First-principles data

Ga6Te2SSe3, 2D slab by r2SCAN (remark: doubtful: the cell and its end members may not have kept one structure) → energy of mixing from Ga2TeSe and Ga2SSe as such sheets -10.68 meV/atom
Ga6TeS2Se3, 2D slab by PBEsol+D3 (remark: doubtful: it includes the strain energy of another functional's geometry) → energy of mixing from Ga2TeSe and Ga2SSe as such sheets -12.93 meV/atom